Simulation summary

* In2GaC (P21/c): r2SCAN, from the Fermi surface ⟨ħω_p⟩ 5.28 eV